Calculated properties

r2SCAN+rVV10 on r2SCAN geometries run on an extra Al atom in amorphous TeO2, mean over cells' lowest sites (remark: not checked against measurements; a learned potential made the glass; a charge between them is left out, as it didn't stay on the guest) finished: (3+/+) thermodynamic transition level above the valence band edge = 1.74 eV
harmonic transition-state theory on RPBE//rev-vdW-DF2 run on the reaction BH2OC(CF3)(CHC(CF3)(O))* → BHOC(CF3)(CHC(CF3)(O))* + H* on Cu(111) (remark: the reactant is unbound in this method, so this means little) finished: log10 of the forward rate constant in s⁻¹ at 200 °C = 9.8, log10 of the forward rate constant in s⁻¹ at 300 °C = 10.5, log10 of the forward rate constant in s⁻¹ at 400 °C = 10.9
r2SCAN+rVV10 run on hydroxylated monoclinic ZrO2(-111), with 2.3 terminal OH, 2.3 bridging OH and 2.3 H2O per nm², reaction O-H* + HfCl4 → O-HfCl3* + HCl (first ligand exchange), 1.33 nm² supercell finished: final length of the Hf-O bond formed in the reaction = 2.06 Å
rev-vdW-DF2 run on Hf(NH2)Cl2 adsorbed on Hf/N-terminated HfN(100) finished: shortest Hf–N bond length between adsorbate and surface = 2.07 Å, minimum Hf(ads)-Hf(surf) bond distance = 3.10 Å, shortest Cl–Hf bond length between adsorbate and surface = 2.63 Å, shortest N–Hf bond length between adsorbate and surface = 2.31 Å, d_max(Hf-Cl) within the adsorbate = 2.57 Å, Hf–N bond length in the adsorbate = 2.18 Å
ωB97X-D3(BJ) run on gaseous SF2Br⁺, singlet, cation of: bromodifluorosulfur finished: energy of zero-point vibrations = 0.209 eV
ωB97M-V//ωB97X-D3(BJ) run on gas-phase dissociative electron attachment e⁻ + NbCl4(SMe) → NbCl4 + SMe⁻ (remark: not checked against measurements) finished: thermodynamic threshold (T = 0 K) = 0.09 eV
ωB97X-D3(BJ) run on gaseous Zr(vinyl)Cl3⁻, doublet, anion of: trichloro(vinyl)zirconium finished: widest Cl–Zr–Cl angle = 128 °
HISS run on an O vacancy holding one H in amorphous InGaZnO4 of low density (5.53 g/cm³), 24 sampled sites that can trap electrons, Fermi level at the conduction band minimum (remark: a learned potential made the glass; not checked against measurements) finished: share of sites most stable in charge state +1 = 71 %, share of sites most stable in charge state -1 = 29 %